Crystal	Space group	Case	Method	Remark	Result	measured
Zr2Zn2In	Cmmm	(010) surface	r²SCAN	-	surface energy 1.63 J m⁻²	-
LaNi3Ge2	P63/mmc	(10-14) surface, no spin	r²SCAN	-	work function 3.83 eV	-
MgHfN2	I41/amd	Li on Mg's site	the study of a defect (r²SCAN, against HSE06's band edges)	-	dopant formation energy at mid-gap 0.98 eV	-
Sr3Zr4V(AsO4)8	C2	-	r²SCANh	the magnetic order is undecided	net magnetization 0.06 μB per atom	-
MoCaO3	Pnma	(121) facet	r²SCAN+U+rVV10	-	surface energy 1.56 J m⁻²	-
GaO(CH4N2)(CH4PO3N2)(CH5PO3N2)2(OH)2	P1	-	r²SCAN+rVV10	the magnetic order is undecided	maximum atomic magnetic moment μ_max 0.74 μB; magnetisation μ0M 0.06 T; energy by which FM order is favored over the best competing order 0.0 meV per magnetic atom	-
CaSiF6	R-3	-	r²SCAN	-	ΔEf -3.77 eV/atom	CaSiF6 (tetragonal): formation enthalpy -3.659 eV/atom (298.15 K)
NbW4	R-3m	-	RPBE	−1.90 eV on another face	RPBE Ead(CO) -1.68 eV	-
Al4Sb3As	P-43m	-	HSE06	-	theoretical Eg 1.42 eV	-
Zn2CdMgTe4	I-42m	neutral Te monovacancy (V_{Te}), Te-rich regime	r²SCAN+rVV10	-	defect formation enthalpy ΔHf 3.13 eV	-
AlInS3	P61	-	r²SCAN	-	rigidity modulus 19 GPa; Young's modulus of elasticity 47 GPa	-
V4Ni2O9	Cc	neutral Ni monovacancy (v_{Ni}), Ni-rich regime	r²SCAN+U	-	defect formation enthalpy ΔHf 0.62 eV	-
Ti4GeSi7	P-1	(223) facet	r²SCAN+rVV10	-	work function 4.53 eV	-
Mn2BaO4	P21/c	-	r²SCAN+rVV10	-	V/N 13.9 Å^3/atom	-
Li2C2H2N10·3H2O	P-1	(100) facet	band alignment in G0W0 (on r²SCAN's bands)	-	IP (G0W0) 7.29 eV; one-shot GW electron affinity at the most stable facet 0.22 eV	-
Ga4CdSb4Te	R3m	(11-20) facet	r²SCAN+rVV10	-	surface energy 0.60 J m⁻²	-
Ga6Ca5O14	Cmc21	(110) facet	r²SCAN	-	valence band maximum below the vacuum level 6.00 eV	-
In3Ga5O12	Ia-3d	interstitial As	the study of a defect (r²SCAN, against HSE06's band edges)	-	mid-gap defect formation energy in the most favourable chemical-potential limit 0.68 eV; interstitial E_f at EF = Eg/2 (elemental chemical potential) 0.68 eV	-
SnCu8Si3S12	P1	-	B3LYP	-	ΔEf -0.54 eV/atom	-
Sc3Ge2	P4/mbm	(221) facet	r²SCAN	-	surface energy 1.31 J m⁻²	-
Y3CBi	Cmmm	(100) facet	r²SCAN	-	surface energy 0.91 J m⁻²	-
InCa2	Pnma	-	r²SCAN+rVV10	-	net magnetization 0.00 μB per atom	-
MoTa4C4	I4/m	-	r²SCAN	-	elongation of the Wulff polyhedron 1; particle flatness (Wulff model) 1.02; percentage of total facet area from the dominant form in the equilibrium morphology 66 %; Wulff-shape surface energy Σγ_hkl A_hkl/ΣA_hkl 2.074 J m⁻²; ΔEf (5 nm particle) -0.388 eV/atom; Wadell sphericity of the Wulff polyhedron 0.81	-
ScWSi	Pnma	-	r²SCAN	-	K0 162 GPa	-